Crystal	System	Theory	Remark	Activation energy Ea (reference: reactants adsorbed separately) [eV]
reaction Ru(chd)(CO)3* + O* → Ru(chd)(CO)2* + CO2* on Ru(0001) precovered with 5.0 O per nm²	1.59 nm² cell, chd: 1,3-cyclohexadiene	RPBE//rev-vdW-DF2	the barrier may be too low, as DFT didn't follow the whole path; DFT didn't follow the whole path	1.60
the reaction CH3CH(CH)NC(CH3)N* + O* → CH3CH(C)NC(CH3)N* + OH* on Co(0001)	-	RPBE//rev-vdW-DF2	-	1.41